Computed values

Compound, Space group, Case, Theory, Remark, Result, expt.
intermetallic V6Cr5Ru, #71, -, r²SCAN, -, modulus of rigidity 71 GPa; modulus of elasticity in tension 185 GPa, -
strontium gallium germanide SrGaGe, #194, -, rev-vdW-DF2, -, D_calc 5.11 g/cc; decomposition energy ΔE_d (compound minus competing phases) -17 meV/atom; density of states at the Fermi level 0.33 per eV per atom, -
copper beryllium gallium telluride CuBe2GaTe4, #82, (110)-oriented surface, r²SCAN, may be polar, surface energy σ 0.46 J/m2, -
yttrium silicide Y3Si2, #127, -, r²SCAN, -, average volume per atom 23.9 Å³ per atom, -
AuPb4, Ccce, (010) surface, r²SCAN, -, E_vac − E_F 3.66 eV, -
CaAl2Si2-type BaMg2As2, -, -, HISS, -, calculated E_g (HISS) 1.90 eV; offset of the lowest direct gap above the band gap calculated with HISS 0.61 eV, -
ScCrOSe2, #62, -, r²SCAN, -, calculated Kane energy at the minimum direct band gap 0.36 eV, -
calcium tin hydride Ca3SnH2, #63, (130)-oriented surface, r²SCAN, -, surface energy σ 0.78 J/m2, -
lead titanium oxide Pb2Ti3O8, #12, -, r2SCAN+rVV10, -, E_form -2.74 eV atom⁻¹, -
Fe2SiO4, #62, -, HSE06, "without scattering by spins, k-mesh untested", "a-axis lattice thermal conductivity at 300 K (BTE, HSE06) 2.01 W m-1 K-1; HSE06 phonon thermal conductivity in the b direction at 300 K from Boltzmann transport theory 4.97 W m-1 K-1; BTE-predicted c-direction phonon thermal conductivity κ_ph at 300 K in HSE06 4.43 W m-1 K-1; HSE06-BTE average κ_lat at 300 K with no isotope scattering 3.83 W m-1 K-1; κ_L along the highest-κ_L direction (BTE, HSE06, 300 K) 4.97 W m-1 K-1", thermal conductivity 3.16 W/(m K) (fayalite)
Na7SbO6, #146, -, r2SCANh, -, magnetic moment per atom 0.00 μ_B/atom, -
intermetallic Ag2Au8In, #12, -, r²SCAN, -, "electrical resistivity due to phonon scattering at 300 K in the direction of highest conductivity, calculated with r²SCAN 7.02 micro-ohm cm", -
Sr3Fe3NbSi2O14, #150, -, r2SCAN+U, -, modulus of rigidity 36 GPa; modulus of elasticity in tension 96 GPa, -
Ag2HgGeS4, #121, -, HSE06, -, average volume per atom 23.4 Å³ per atom, -
AgGa2AsSe2, #119, gap: G0W0, "r2SCAN with the gap of G0W0 from r2SCAN, with independent particles", -, maximum principal long-wavelength index of refraction 2.96; single-oscillator energy E_0 2.6 eV, -
intermetallic Sc2Al, #194, -, r²SCAN, -, r²SCAN fraction of the positive part of CTE(300 K) compensated by modes with γ_i < 0 0.00 %; fully quasi-harmonic mean linear thermal expansivity at T = 300 K computed with r2SCAN 11.1 ppm/°C, -
bismuth thorium telluride BiThTe, #129, -, r2SCAN+rVV10, -, magnetic moment per atom 0.00 μ_B/atom, -
Mn2SiO4, #148, -, r²SCAN, -, compression modulus 114 GPa, "Mn2SiO4 (olivine, Pnma): bulk modulus 127.88 GPa (single crystal, 298 K, isothermal, Hill average of single-crystal constants, resonance)"
calcium holmium selenide Ca2Ho3Se6, #12, -, r2SCAN+rVV10, -, average volume per atom 26.1 Å³ per atom, -
intermetallic CaMn3Al9, #12, -, r²SCAN, -, E_form -0.27 eV atom⁻¹, -
barium lanthanum oxide Ba4LaO5, #79, -, r2SCAN+rVV10, -, D_calc 6.39 g/cc; decomposition energy ΔE_d (compound minus competing phases) 17 meV/atom; cohesive energy per atom 5.64 eV atom⁻¹; density of states at the Fermi level 0.21 per eV per atom, -
HfZr4N4, I4/m, -, "r2SCAN, at 300 K with vibrations", -, equilibrium volume at 300 K (r2SCAN + phonons) 13.45 Å³ per atom, -
intermetallic Y2Ga3, #63, -, r²SCAN, -, modulus of rigidity 57 GPa; modulus of elasticity in tension 136 GPa, -
Zr3N2, R-3c, -, vdW-DF-cx, -, D_calc 7.06 g/cc; decomposition energy ΔE_d (compound minus competing phases) 29 meV/atom; density of states at the Fermi level 0.40 per eV per atom, -